orthorhombic CdGaSbTe in Pmn2_1, #31 by HSE06+D3 => formation energy from the elements -0.30 eV per atom
orthorhombic Ag3PTe4 in Pmn2_1, #31 by r2SCAN+rVV10 => bulk elastic modulus 41 GPa
triclinic Ag2HgSnTe3S in P1, #1 by r2SCAN+rVV10 => bulk elastic modulus 25 GPa
tetragonal LiPdBi in I4mm, #107 by r2SCAN meta-GGA => average volume per atom 18.7 Å^3/atom
monoclinic Cu2CdSnTeSe3 in Cm, #8 by derived from HSE06, and from the study of doping limits (r2SCAN+rVV10, against HSE06's band edges) => energy span from the hole-doping limit to the electron-doping limit 0.47 eV
triclinic Fe2GeO5 in P-1, #2 by r2SCAN+U => calculated density 4.95 g/cm³, ΔE vs. competing phases 28 meV/atom
(20-3) triclinic PtICl surface in P-1, #2 by r2SCAN+rVV10 => surface formation energy 0.17 J/m²
tetragonal Ag2BeSiTe4 in I-4, #82 by an optimally tuned hybrid (PBE-based, with a spin-orbit correction) => computed difference between the minimum direct gap and the fundamental gap with the optimally tuned hybrid functional 0.19 eV
rhombohedral GeAs2Se4 in R-3m, #166, zinc at an interstitial site by r2SCAN+rVV10, against HSE06's band edges => depth of the defect's deepest level from the nearer band edge 0.35 eV
monoclinic AgSn2Sb3 in Cc, #9 by r2SCAN meta-GGA => calculated density 5.76 g/cm³, ΔE vs. competing phases 45 meV/atom, cohesive energy (E_coh) 2.81 eV per atom, density of states at the Fermi level 0.05 per eV per atom
matlockite (lead chlorofluoride) by a fit to the RPA's screening (on r2SCAN's bands) => range-separation parameter 1.29 Å⁻¹
trigonal GdAuTe2 in P3m1, #156 by r2SCAN+rVV10 => formation energy from the elements -0.95 eV per atom